formula	symmetry	theory	remark	birefringence
rhombohedral neodymium aluminum oxide	-	DFT-r2SCAN	of the electrons alone, at long wavelengths	0.0273
wurtzite aluminium nitride	P63mc	DFT-r2SCAN	of the electrons alone, at long wavelengths	0.0487